Computed values

| formula | symmetry | system | expt. | method | remark | result |
|---|---|---|---|---|---|---|
| Sn4ZrS10 | - | chlorine atom occupying a sulfur lattice site (ClS) (site 2 of 5) in a sheet, 1/20 substitution | - | r²SCAN | - | cell parameter a 3.669 Å; b 16.23 Å; separation of the outermost nuclei along the surface normal 3.103 Å; average bond length at the dopant site (3 nearest neighbors) 2.783 Å; change in the in-plane area per atom 0.912 % |
| GaMnGe | P4/nmm | - | ordered moment 1.66 μB (Cu2Sb type, for Mn, M(I) site) | PBEsol | - | mean density of states in a window of roughly ±0.4 eV centred on EF 0.588 states/eV per atom; spin polarization around the Fermi energy -40.81 %; maximum atom-resolved spin moment 1.749 μ_B |
| Cd4Te2SSe | Cm | - | - | OFR2 | - | direction-averaged hole mass mh (harmonic mean) 0.256 m_e; alloy formation enthalpy from the Cm parent compounds Cd4S3Se and Cd4Te3Se 17.87 meV per atom |
| Ni3Pt5Fe2 | P4/mmm | - | - | HISS | - | magnetic moment per atom 1.20 μ_B/atom |
| Pt3Ba | R-3m | strontium atom occupying a barium lattice site (SrBa), 1/8 substitution | - | BEEF-vdW | - | mean density of states in a window of roughly ±0.4 eV centred on EF 0.484 states/eV per atom |
| BiSnPt2 | P-6m2 | - | - | r²SCAN | - | enthalpy of formation -0.41 eV per atom |
| AlNiRhY2 | Imm2 | - | - | PBEsol | - | bulk modulus B 108 GPa |
| Mg2Co2Si | P4/mbm | - | - | vdW-DF-cx | - | computed VBM–CBM gap 0.00 eV |
| ordered ZnSe0.5Te0.5(110) surface | I-42d | 14.5 Å thick film | - | Stillinger-Weber (force field) | - | surface formation energy 0.82 J/m^2 |
| Sc5As2Se2 | Cmce | Y substituting for Sc (next to 4 As and 2 Se), 1 in 20 | - | rev-vdW-DF2 | - | mean density of states in a window of roughly ±0.4 eV centred on EF 0.791 states/eV per atom |
| AgLaSeSO8 | P3m1 | - | - | HSE06 | - | average volume per atom 16.0 Å³/atom |
| Al5Cu4Ru | Cm | neutral antisite ruthenium on the aluminum sublattice (RuAl) (next to 5 Al, 5 Cu and 1 Ru), vs. pure elements, 30 atoms/cell | - | r²SCAN | - | energy of formation 1.75 eV |
| Ag2AuCa4 | R-3m | neutral carbon at an interstitial site (C_i), periodic cell with 28 atoms | - | r²SCAN+SOC | - | mean density of states in a window of roughly ±0.4 eV centred on EF 0.576 states/eV per atom |
| Cd3STe2 | P3m1 | neutral cadmium vacancy (VCd) (site 4 of 6), vs. pure elements, 48 atoms/cell | - | MACE-MPA-0 (machine-learned potential) | - | energy of formation 1.59 eV |
| Ni2PtCo2 | I4/mmm | - | - | EAM (force field) | - | bulk modulus B 184 GPa |
| GaCuV2(010) surface | P21/m | 9.4 Å thick film | - | r²SCAN | - | average nearest-neighbour interatomic distance 2.481 Å; film thickness t from the outermost nuclear positions 7.948 Å; shortest interatomic contact 2.425 Å |
| Al4NiRh2(0001) surface | R-3m | 20.0 Å thick film | - | HISS | - | mean density of states in a window of roughly ±0.2 eV centred on EF 0.234 states/eV per atom |
| Hf3Ir2Au3 | P-62m | neutral Hf-on-Ir antisite, 24-atom cell, from the pure elements | - | vdW-DF2 | doubtful: it includes the strain energy of another functional's geometry | energy of formation 4.21 eV |
| TiTa3Nb2Hf2C8 | P1 | - | - | r²SCAN+SOC | - | computed VBM–CBM gap 0.00 eV |
| Pt3VS4Se4 | Pm | sheet, 2 layers thick | - | r²SCAN+D3(BJ) | doubtful | E_vac − E_VBM 5.64 eV |
| Zn2Cu4Y3(010) surface | C2/m | 8.5 Å thick film | - | r²SCAN+rVV10 | - | work function Φ 3.63 eV |
| MoTiSe2Te2 | C2/m | - | - | r²SCAN+D3(BJ) | - | mean density of states in a window of roughly ±0.4 eV centred on EF 0.629 states/eV per atom |
| Ag3Te2(001) surface | P-421m | 5.1 Å thick film | - | BLYP | doubtful: it includes the strain energy of another functional's geometry | surface formation energy 0.11 J/m^2 |
| NaYTl2Cl6 | R-3 | (11-20) surface, 3.8 Å film | - | r²SCAN | - | EA 3.23 eV |